Task: estimate the LDA on r²SCAN+rVV10 geometries result for the short-circuited TiN(111)/wz-Al0.67Sc0.33N(0001)/TiN(111) heterostructure with each electrode terminated by its Ti plane (8 cation planes thick, ordered alloy with zigzag chains of the rarer cation, rock-salt TiN strained to fit the film, abrupt single-domain model, with 1/3 N removed for each outermost cation at its top interface) (remark: not checked against measurements; the electrode is strained by up to 5.6%; a band edge may be pinned at the Fermi level; such voltages were far off in lab checks, mostly with the wrong sign).
Answer: built-in voltage (Φ_Bn,top − Φ_Bn,bottom)/q at D = 0 -0.64 V

Q: What does PBEsol on r²SCAN+rVV10 geometries give for a tetragonal P4mm PbTiO3(001) ferroelectric capacitor with Pt(001) electrodes under short-circuit boundary conditions (17 cation planes thick, ending in PbO, fcc Pt strained to fit the film, single domain, with Ba in place of all the outermost cations at its top interface) (remark: not checked against measurements; carriers spilled into the film in r2SCAN+rVV10, so barriers and fields reflect a pinned band edge, not the interface; an interface reacted; such voltages were far off in lab checks, mostly with the wrong sign)?
A: The built-in voltage (Φ_Bn,top − Φ_Bn,bottom)/q at D = 0 is -0.38 V.

Q: What does r²SCAN+rVV10 give for a ferroelectric Pca2_1 Hf0.5Zr0.5O2(111) film sandwiched between Ru(0001) electrodes under short-circuit conditions (6 cation planes thick, ordered alloy, hcp Ru strained to fit the film, abrupt single-domain model, polarization counted from cubic fluorite, with 1/2 O added and 1/2 H added for each outermost cation at its top interface) (remark: not checked against measurements; such voltages were far off in lab checks, mostly with the wrong sign)?
A: The built-in voltage (Φ_Bn,top − Φ_Bn,bottom)/q at D = 0 is 0.40 V.

Task: estimate the RPBE on r²SCAN+rVV10 geometries result for a shorted capacitor of tetragonal (P4mm) BaTiO3 (001) between Ir-ended IrAl(001) electrodes (16 cation planes thick, ending in TiO2 below and BaO above, CsCl-type IrAl strained to fit the film, abrupt single-domain model) (remark: not checked against measurements; the electrode is strained by up to 6.2%; a band edge may be pinned at the Fermi level; carriers spilled into the film in r2SCAN+rVV10, so barriers and fields reflect a pinned band edge, not the interface; such voltages were far off in lab checks, mostly with the wrong sign).
Answer: built-in voltage (Φ_Bn,top − Φ_Bn,bottom)/q at D = 0 0.12 V

Task: estimate the PBEsol on r²SCAN+rVV10 geometries result for a metal–ferroelectric–metal stack (P4mm PbTiO3 (001) film, TiN (001) electrodes, short-circuited) (16 cation planes thick, ending in TiO2 below and PbO above, rock-salt TiN strained to fit the film, abrupt single-domain model) (remark: not checked against measurements; the electrode is strained by up to 8.1%; sensitive to the k-mesh; carriers spilled into the film in r2SCAN+rVV10, so barriers and fields reflect a pinned band edge, not the interface; such voltages were far off in lab checks, mostly with the wrong sign).
Answer: built-in voltage (Φ_Bn,top − Φ_Bn,bottom)/q at D = 0 0.03 V

Q: What does r²SCAN+rVV10 give for a tetragonal P4mm BaTiO3(001) ferroelectric capacitor with Ir(001) electrodes under short-circuit boundary conditions (16 cation planes thick, ending in TiO2 below and BaO above, fcc Ir strained to fit the film, abrupt single-domain model) (remark: not checked against measurements; carriers spilled into the film in r2SCAN+rVV10, so barriers and fields reflect a pinned band edge, not the interface; such voltages were far off in lab checks, mostly with the wrong sign)?
A: The built-in voltage (Φ_Bn,top − Φ_Bn,bottom)/q at D = 0 is 0.32 V.

Q: What does LDA on r²SCAN+rVV10 geometries give for a shorted capacitor of wurtzite Al0.67Sc0.33N (0001) on Ti-ended TiN(111) and under Ru(0001) (8 cation planes thick, ordered alloy with zigzag chains of the rarer cation, rock-salt TiN and hcp Ru strained to fit the film, abrupt single-domain model) (remark: not checked against measurements; the bottom electrode is strained by up to 5.6%; such voltages were far off in lab checks, mostly with the wrong sign)?
A: The built-in voltage (Φ_Bn,top − Φ_Bn,bottom)/q at D = 0 is 0.35 V.

Q: What does r²SCAN+rVV10 give for a ferroelectric Pca2_1 Hf0.5Zr0.5O2(001) film sandwiched between Mo(110) electrodes under short-circuit conditions (8 cation planes thick, ordered alloy, bcc Mo strained to fit the film, abrupt single-domain model, polarization counted from cubic fluorite, with Al in place of all the outermost cations and 1/2 O removed for each outermost cation at its top interface) (remark: not checked against measurements; such voltages were far off in lab checks, mostly with the wrong sign)?
A: The built-in voltage (Φ_Bn,top − Φ_Bn,bottom)/q at D = 0 is 0.40 V.